First-principles data

Within PBE0, Ba8Sr23MgO32 in No. 47 is found to have a ΔHf of -2.67 eV/atom.